First-principles data

Calculations on rock-salt TiC (under uniaxial strain of -1.5% in the [111] direction, other dimensions fixed) with r2SCAN meta-GGA yield a phonon-limited basal-plane resistivity at room temperature of 11.50 μΩ·cm, an e-ph resistivity at room temperature (I ∥ c) of 10.55 μΩ·cm, an electron-phonon interaction constant lambda of 0.202 and a 300 K electron mean free path of 24.07 nm. As measured, unstrained TiC (Fm-3m) has a resistivity of 70 μΩ cm (ceramic, 293 K). As measured, unstrained TiC (face-centred cubic, Fm-3m) has a resistivity of 68 μΩ cm (298 K).